Task: estimate the r2SCAN+rVV10 result for amorphous ITO (In:Sn = 68:32) (remark: a learned potential made the glass).
Answer: density 6.753 g/cm³, Young's modulus 111 GPa, mean coordination of the cations 5.69, mean bond length 2.130 Å and formation energy -1.76 eV/atom

Task: estimate the r2SCAN+rVV10 result for amorphous silicon lanthanum oxide (Si0.94La0.06O1.97) (remark: a learned potential made the glass).
Answer: density 2.410 g/cm³, Young's modulus 63.8 GPa, mean coordination of the cations 4.06, mean bond length 1.672 Å and formation energy -3.01 eV/atom